Formula & Symmetry & System & Method & Result \\
\hline
BaZn₂O₃ & #36 & neutral oxygen vacancy defect (VO), O-rich conditions & r2SCAN & E_f 4.22 eV \\
CuCd₂InSe₄ & #8 & - & r²SCAN+rVV10 & formation energy -0.60 eV per atom \\